Calculated properties

Fr2LiBr3 [Cmcm] was studied in r2SCAN+rVV10, where its energy of formation equals -1.90 eV per atom.